Q: What does r²SCAN, from the optical spectrum give for La5Ge5Si2 [Cmcm]?
A: The intraband plasma frequency is 2.36 eV.

Q: What does r²SCAN, from the optical spectrum give for HfTiSb [#62]?
A: The intraband plasma frequency is 1.60 eV.